Simulation summary

formula; space group; case; theory; result
V2FeCo3; C2, #5; +1.5% biaxial strain in the (001) plane; PBEsol+DMFT; "largest paramagnetic-state d-shell local moment at long times 1.211 μB; largest instantaneous d-shell moment m_inst 2.083 μB; effective mass enhancement 1.928"
Nb2TiO6; C2/c, #15; -; PBEsol+DMFT; "largest paramagnetic-state d-shell local moment at long times 0.180 μB; largest instantaneous d-shell moment m_inst 1.460 μB; effective mass enhancement 1.186"
NbVCl6; Fm-3m; -; PBEsol+DMFT; "largest paramagnetic-state d-shell local moment at long times 2.919 μB; largest instantaneous d-shell moment m_inst 3.014 μB"
InMnAu2; Fm-3m, #225; -; PBEsol+DMFT; "largest paramagnetic-state d-shell local moment at long times 3.776 μB; largest instantaneous d-shell moment m_inst 3.867 μB"